Computed values

We ran revPBE on SrPbTiSnO6 (F-43m) (remark: doubtful: the cell and its end members may not have kept one structure) and found that its formation energy referenced to the Fm-3m phases of Pb2TiSnO6 and Sr2TiSnO6 is -1.136 meV per atom.